{"compound": "CaSc₂Te₄", "space_group": "I422", "system": "in the CaAl₂Te₄ lattice", "method": "DFT-r2SCAN", "elastic constant C11 [GPa]": 19.64, "elastic constant C12 [GPa]": 37.25, "elastic constant C13 [GPa]": 25.97, "elastic constant C33 [GPa]": 114.1, "elastic constant C44 [GPa]": -18.62}
{"compound": "Ga₂GeN", "space_group": "P6₃/mmc", "system": "at a pressure of 6 GPa", "method": "DFT-r2SCAN", "calculated band gap [eV]": 0.0}
{"compound": "Bi₃Se₃O₂", "space_group": "I4/mmm", "method": "GAM", "electron effective mass [electron masses]": 0.19}
{"compound": "C₄H₁₂Br₄CuN₂", "space_group": "C2/c", "system": "at a pressure of 12 GPa", "method": "SevenNet-0+D3(BJ) (machine-learned potential)", "remark": "doubtful: it relaxed to a cell whose proportions differ from the given one's by over 8%", "volume [Å³ per atom]": 9}
{"compound": "Hf4AuZnC2", "space_group": "P-6m2", "method": "DFT-PBEsol", "density of states within about 0.2 eV of the Fermi level [states/eV per atom]": 0.582}
{"compound": "WCo₄Pt", "space_group": "F4̄3m", "method": "TM", "density of states within about 0.2 eV of the Fermi level [states/eV per atom]": 1.504, "spin polarisation near the Fermi level [%]": -56.50, "largest spin moment on one atom [μB]": 1.381}
{"compound": "BaIn2", "space_group": "P6/mmm", "method": "SG4", "remark": "without LO-TO splitting", "highest zone-center phonon [cm⁻¹]": 144}
{"compound": "MnRh₂Ga₄", "space_group": "P4/mmm", "method": "optB88-vdW", "magnetic moment [μB per atom]": 0.0}